DFT results

According to ωB97X-D3(BJ), the gas-phase protolysis NbCp(CO)4 + HCl → NbCl(CO)4 + CpH has a Nb-Cl distance (new bond in the first product) of 2.33 Å, a Nb-Cl Mayer bond order (new bond in the first product) of 0.96, a Hirshfeld charge on the Nb in the first product of 0.44 e, a H-C distance (new bond in the second product) of 1.11 Å and a H-C Mayer bond order (new bond in the second product) of 0.92.
At the r2SCAN+rVV10//rev-vdW-DF2 level, the step HCOOH* → COOH* + H* on hfac-precovered Ru(0001) (1.3 hfac/nm²) (1.59 nm² cell, hfac: hexafluoroacetylacetonate) (remark: the same calculation in rev-vdW-DF2 missed its lab check on clean surfaces' barriers) shows a reverse activation barrier from the separately adsorbed products of 0.85 eV.
At the PBEsol ΔSCF on r2SCAN geometries level, an added Ti atom (bonded to 5 O at 1.85 to 2.01 Å and 1 N at 2.27 Å; 2.2 Å into the amorphous Al2O3 from the electrode's outer plane) at Ti on Al's site (2.2 Å into the amorphous Al2O3 from the electrode's outer plane) in a stack of metal-insulator-metal stack (amorphous Al2O3, TiN(001) electrodes, O excess of 5.2 atoms/nm²) (remark: atoms' shifts narrowly missed their lab check; one small model of the interface; the stack has a lower, rebuilt form; a final state screened by an electron from the metal, up to 1 eV under the poorly screened one) shows a core-level Ti 2p3/2 binding energy (from the Fermi level, calibrated to one measured line) of 457.04 eV, a core-level Ti 2p binding-energy shift (relative to the mean line inside the electrode without the defect) of 1.55 eV, an initial-state part of the Ti 2p shift (relative to the mean line inside the electrode without the defect) of 1.38 eV and a final-state (screening) part of the Ti 2p shift (relative to the mean line inside the electrode without the defect) of 0.17 eV.
At the DFT (r2SCAN) level, an In atom (bonded to 6 O; 3.79 Å from the defect) at an O vacancy holding one H (charge -1; as H on metal; the missing O was bonded to 1 In, 1 Ga and 1 Zn; nearest metals Zn at 1.7 Å, Ga at 1.7 Å, In at 2.3 Å, In at 2.8 Å and Zn at 3.2 Å) in amorphous In-Ga-Zn oxide (In:Ga:Zn = 2:1:3) (remark: such values missed their lab check, which had only other elements; a learned potential made the glass; it may ionize in a larger cell; metals trap two of the electrons, and in HSE06 such forms are almost never as stable as charge +1; the sign means little, as η is near 1) shows a quadrupole coupling C_Q of ¹¹⁵In of 214 MHz and a field-gradient asymmetry η of 0.97.
According to r2SCAN+rVV10, the ligand transfer F* + BBr3 → Br* + BFBr2, which hands Br to a top Hf atom (originally bonded to 5 F and 1 O) on amorphous HfO2 with 6.7 F per nm² (1.19 nm² cell) (remark: this method missed its lab check on barriers; a more strongly bound state lies off this path; no saddle was found; one patch of a glass that a learned potential made; the surface is metastable, as it has a lower form) has an overall barrier (largest rise from any state to a later one, desorption included) of 0.87 eV.
At the DFT (r2SCAN) level, an O atom (bonded to 1 Ga and 2 Zn; 2.83 Å from the defect) at interstitial H (charge -1; as H on metal; nearest metals Zn at 1.7 Å, Ga at 1.7 Å, Ga at 2.7 Å, Zn at 2.8 Å and Zn at 3.1 Å) in amorphous Ga-Zn mixed oxide with a molar Ga-to-Zn ratio of 1:2 (remark: not checked against measurements; a learned potential made the glass; usually not the lowest form at this charge; without the cell's charged background, about 0.2 eV higher per unit of positive charge; with the core hole its sign may differ) shows an initial-state O 1s binding-energy shift (relative to its element's mean in the defect-free film) of 0.22 eV and an initial-state O 1s binding-energy shift (relative to the same atom without the defect) of -0.01 eV.
According to r2SCAN on HSE06 geometries, the complex formed by oxygen on the nitrogen site and zirconium on the aluminum site in 2H-aluminum nitride (charge -1, spin 1/2, about Cs symmetry, nucleus: Al with 4 N at 1.87 to 1.89 Å, 2.95 Å from the atom with the most spin, mean of 2 alike) has a net spin on the atom (in its Voronoi cell) of 0.030 electrons.
According to r2SCAN+rVV10, a surface Zr atom (bonded to 5 O, and to C of the adsorbate; 1.0 Å below the adsorbate-free surface's top heavy atom) beside reacted CF2 (split into CF (on O and Zr) and F (on Zr)) on clean monoclinic ZrO2(-111) slab (at a coverage of 0.75/nm²) (remark: other products may be lower) has a shortest bond length Zr-O of 2.01 Å, a longest bond length Zr-O of 2.28 Å and a bond length Zr-C (to the adsorbate) of 2.33 Å.